Calculated properties

| Formula | Symmetry | Theory | Fermi-level density of states g(E_F) in the presence of SOC [per eV per atom] |
|---|---|---|---|
| Au₈Fe | I4/mmm, no. 139 | r2SCAN | 0.41 |